Simulation summary

DFT-LDA predicts that the HfTiTaN3(11-20) surface (P3m1, No. 156) (6.1 Å film) has a density of states within about 0.2 eV of the Fermi level of 0.556 states/eV per atom.

WC predicts that the Pt2GeSi(100) surface (Pmma, No. 51) (9.9 Å film) has a density of states within about 0.2 eV of the Fermi level of 0.182 states/eV per atom.

r2SCAN meta-GGA predicts that the CoPtAl2(110) surface (P4/mmm, No. 123) (8.5 Å film) has a density of states within about 0.2 eV of the Fermi level of 0.342 states/eV per atom, a spin polarisation near the Fermi level of 4.49 % and a largest spin moment on one atom of 1.153 μB.

DFT (PBE) gives In (Im-3m) a density of states within about 0.2 eV of the Fermi level of 0.475 states/eV per atom and a mean Fermi velocity of 14.49 10⁵ m/s.